Simulation summary

PBEsol gives orthorhombic Cu2HgPbS2Te2 (space group Fmm2) (fixed Cu2HgGeS2Te2 cell) a calculated electronic band gap of 0.0 eV.

PBEsol gives cubic IrMoScTa (space group F-43m) (fixed TiTaMoIr cell) a B_0 of 260 GPa.

ωB97X gives triclinic C6H17PN2O5 (space group P-1) a calculated smallest valence-to-conduction band gap at the same k-point of 11.19 eV.

r2SCAN predicts that monoclinic La4OPTe2 (space group P2/m) has an enthalpy of formation of -2.0 eV per atom.